{"formula": "Pt₃Ni(0001) slab", "sg": "R3̄m", "case": "slab: large", "xc": "r2SCAN meta-GGA", "adsorption energy of H2O by r2SCAN [eV]": -0.34}
{"formula": "tungsten diboride(011̄11) slab", "sg": "R3̄m", "case": "slab: large", "xc": "r2SCAN meta-GGA", "adsorption energy of H2O by r2SCAN [eV]": -0.89, "adsorption energy of NH3 by r2SCAN [eV]": -1.50, "adsorption energy of H2O less that of NH3 by r2SCAN [eV]": 0.61}
{"formula": "W₂Si(001) slab", "sg": "P4/mmm", "case": "slab: large", "xc": "r2SCAN meta-GGA", "adsorption energy of H2O by r2SCAN [eV]": -0.53, "adsorption energy of NH3 by r2SCAN [eV]": -1.02, "adsorption energy of H2O less that of NH3 by r2SCAN [eV]": 0.49}
{"formula": "IrRu₇O₁₆(010) slab", "sg": "Immm", "xc": "r2SCAN meta-GGA", "adsorption energy of H2O by r2SCAN [eV]": -1.27, "adsorption energy of NH3 by r2SCAN [eV]": -1.76, "adsorption energy of H2O less that of NH3 by r2SCAN [eV]": 0.48}
{"formula": "SnAgRh₂(110) slab", "sg": "Fm3̄m", "case": "slab: large", "xc": "r2SCAN meta-GGA", "adsorption energy of H2O by r2SCAN [eV]": -0.40, "adsorption energy of NH3 by r2SCAN [eV]": -0.85, "adsorption energy of H2O less that of NH3 by r2SCAN [eV]": 0.45}
{"formula": "OsW₅Si₂(001) slab", "sg": "P4mm", "case": "slab: large", "xc": "r2SCAN meta-GGA", "adsorption energy of H2O by r2SCAN [eV]": -0.80}
{"formula": "CoIr2Pd", "sg": "R3m", "case": "(0001) surface, slab: large", "xc": "r2SCAN meta-GGA", "adsorption energy of H2O by r2SCAN [eV]": -0.53}
{"formula": "Pt₂CuO₃(001) slab", "sg": "P2/m", "case": "slab: large", "xc": "r2SCAN meta-GGA", "adsorption energy of H2O by r2SCAN [eV]": -0.93, "adsorption energy of NH3 by r2SCAN [eV]": -1.36, "adsorption energy of H2O less that of NH3 by r2SCAN [eV]": 0.44}